According to r2SCAN meta-GGA, the point defect Zr_Al in w-AlN (zero net charge, N↑ − N↓ = 1) has a zirconium–nitrogen distance for the 2 closest nitrogen neighbors of 2.06 Å, a 3rd shortest Zr–N interatomic distance of 2.13 Å and a Zr–N distance (4th nearest N atom) of 2.22 Å.